Simulation summary

rev-vdW-DF2 run on hexagonal SnWTe4 in P-6m2 (remark: doubtful: the k-mesh, or the interpolation on it, may be too coarse) finished: DOS within ~0.2 eV of EF = 0.390 states/eV per atom